Simulation summary

Within hybrid DFT (HSE06), triclinic LaScTa2(PO4)4(SO4)2 [P1] is found to have a mean atomic volume of 15.0 Å^3/atom.
Within DFT (r2SCAN), a monoclinic Ca2PdAl3(2 0 -1) slab [Cm] is found to have a specific surface energy of 0.69 J/m^2.
Within the study of a defect (r²SCAN, against HSE06's band edges), a Ga substitutional on Si (GaSi) in 24R-SiC is found to have a defect formation energy (DFE) with E_F at the center of the band gap, under defect-favoring growth conditions of 1.45 eV.
Within r²SCAN+rVV10, tetragonal GeTe2 [I4/mcm] is found to have a ΔE_f of 0.15 eV per atom.
hexagonal BaTiO3 [P63/mmc] was studied in DFT (r2SCAN), where its bulk modulus B_0 equals 156 GPa. When BaTiO3 (tetragonal, P4mm) is measured, the bulk modulus is 177 GPa (293 K, polycrystal average from single-crystal data).
a monoclinic Sn5Te6(1 1 0) slab [C2/m] (slab: large) was studied in the study of adsorption in HSE06+D4 (starting from r²SCAN's structures), where its ΔE_H* (HSE06+D4) equals 0.32 eV.
a tetragonal LaAgSb2(1 0 2) slab [P4/nmm] was studied in r²SCAN+rVV10, where its vacuum work function equals 3.87 eV.
a triclinic Ga3Re(NO2)4(NO3)16(1 1 -1) slab [P1] was studied in r²SCAN+rVV10 (remark: perhaps lowered by a distortion), where its specific surface energy equals 0.17 J/m^2.
Within hybrid DFT (HSE06), PSe [P21/c] is found to have a calculated band gap of 2.91 eV.
Within DFT (r2SCAN), tetragonal Zr2TiAl3 [P4/mmm] is found to have a bulk modulus B_0 of 112 GPa.
Within r²SCAN+U, alluaudite-type NaMnFe2(PO4)3 is found to have a maximum local magnetic moment of 4.28 μ_B, a magnetization of 0.00 T and an energetic preference for ferromagnetism over the lowest-lying alternative ordering of -19 meV per magnetic atom.
Within DFT (r2SCAN), the (103) surface of CaPd5Ge2 [Immm] is found to have a r2SCAN molecular adsorption energy of H2S of -0.73 eV.